{"formula": "UPt7Hg2", "sg": "#12", "xc": "r²SCAN", "enthalpy of formation [eV/atom]": -0.38}